Calculations on interstitial nickel (Niᵢ) diffusion in calcium difluoride (No. 225) (path: the lowest for long-range travel, charge 0) with r²SCAN (remark: a doubtful electronic state; it may have changed its form; not checked against measurements) yield a lowest migration barrier over all orientations under -2% biaxial strain in the (001) plane of 0.403 eV and a lowest migration barrier over all orientations under +2% biaxial strain in the (001) plane of 0.659 eV.